Simulation summary

crystal, system, functional, remark, result
amorphous In-Ga-Zn-O (In:Ga:Zn = 3:1:1), "O atom (bonded to 3 In and 1 Ga; 3.16 Å from the defect) at an O vacancy (charge 0; the missing O was bonded to 2 In and 2 Zn; nearest metals Zn at 1.4 Å, Zn at 1.5 Å, In at 2.4 Å, In at 2.6 Å and Zn at 3.6 Å)", HSE06 on r²SCAN geometries, such values missed their lab check; a learned potential made the glass, ¹⁷O C_Q 4.40 MHz
amorphous Ga-Zn oxide (Ga:Zn = 1:1), "O atom (bonded to 2 Ga and 2 Zn; 3.33 Å from the defect) at an O vacancy holding two H (charge +2; as one H on metal and a hydroxyl; the missing O was bonded to 2 Ga and 1 Zn; nearest metals Ga at 1.9 Å, Ga at 1.9 Å, Ga at 3.5 Å, Zn at 3.8 Å and Ga at 3.8 Å)", DFT-r2SCAN, such values missed their lab check; a learned potential made the glass; includes a lasting rearrangement of the glass, ¹⁷O C_Q -3.95 MHz; EFG asymmetry parameter η 0.66